Simulation summary

Task: estimate the GW (G0W0@PBEsol) result for ScAlN<sub>2</sub> (space group P3m1) (pressure: 4 GPa).
Answer: calculated bandgap energy 4.25 eV

In the lab, InGaO3 (β-Ga2O3 type, C2/m) shows a band gap of 3.3 eV (approximate).
Q: What does HSE06 give for InGaO<sub>3</sub> (space group R32)?
A: The calculated bandgap energy is 3.31 eV.

Task: estimate the HSE06 result for scandium aluminate (space group C2/c).
Answer: calculated bandgap energy 5.80 eV

In experiments on unstrained HfO2 (monoclinic, P21/c), the band gap is 5.8 eV.
Task: estimate the PBEsol result for monoclinic hafnium oxide (space group P2<sub>1</sub>/c) ((001) biaxial strain, ε = +2.4%).
Answer: calculated bandgap energy 3.91 eV